Computed values

r2SCAN molecular dynamics run on initially bare Si(111), with adatoms and rest atoms (2×2), then modified (added H: 2.6 per nm²), recoil ejection of SiH from the surface, kick along the outward normal to the group SiH as a whole, which has 3 Si-Si bonds to the surface and whose Si lies 2.86 Å below the highest atom, 1.54 nm² cell at 0 K, one trajectory after a recoil of 8.937 eV finished: peak restoring force F_max on SiH = 5.12 eV/Å, SiH height relative to its initial position at maximum force = 1.14 Å, outgoing polar angle θ_out of SiH at the point of escape = 16 deg, E∥ of SiH as it clears the surface = 0.02 eV, internal kinetic energy E_kin,int of SiH on clearing the surface = 0.33 eV, lattice kinetic energy as the departing SiH clears the slab = 0.80 eV